Within LAK on r2SCAN geometries, Te-substituted Si3Ge (P-4m2, 0.694% of Si atoms replaced, dopant density 2.5×10²⁰ cm⁻³) (long-range-ordered alloy, q = 0 dopant with periodic images, nearest neighbors 2 Si and 2 Ge, r2SCAN lattice of the undoped host, site point group mm2, no SOC) (remark: not checked against measurements; another form is close in energy, and other methods may prefer it; its carriers are neither clearly free nor bound) is found to have a share of the conduction band edge on Te of 2.4 % and a spin splitting of the conduction band edge (minority minus majority) of 0.008 eV.